Simulation summary

Cl interstitial at the Ti5Si3(0001)/Si0.5Ge0.5(111) interface, areal density 1.88 × 10¹⁴ cm⁻² by r2SCAN (remark: the contact is strongly strained; a lone dopant may differ; an idealized interface; this method failed its lab check) → partition energy E_part (in Ti5Si3 − in Si0.5Ge0.5) -4.16 eV